DFT results

crystal  space group  system  method  calculated VBM–CBM gap [eV]  experiment
BiBa₂SbO₆  #12  -  DFT-LDA  1.84  -
NbW2MoC4  Cmm2  -  mBEEF  0.00  -
Ru2Ni  P-3m1  +1.6% biaxial strain in the (0001) plane  DFT-LDA  0.00  -
chalcopyrite silver indium sulfide  #122  -  evGW0@r2SCAN  1.48  band gap = 1.87 eV (chalcopyrite, direct)
Al₂Mg₆N  #225  lattice fixed to that of Mg₆In₂N  r2SCAN meta-GGA  0.00  -
GaAl3AsBi3  P3m1  -  HSE06 hybrid DFT  0.00  -
Ag₂Cs₃Cl₂Br₃  #139  -  HSE06 hybrid DFT  3.57  -
ordered InAs₀.₂₅P₀.₂₅Sb₀.₅  #82  +2% axial strain in the [001] direction  HSE06 hybrid DFT  0.46  -